Simulation summary

crystal; symmetry; case; theory; highest power factor normalised by the relaxation time at 300 K [×10¹⁰ W/(m K² s)]; highest power factor normalised by the relaxation time at 600 K [×10¹⁰ W/(m K² s)]; highest power factor normalised by the relaxation time at 900 K [×10¹⁰ W/(m K² s)]
Ba3Y4O9; R32; CB electrons; r2SCAN+SOC; 11; 14; 14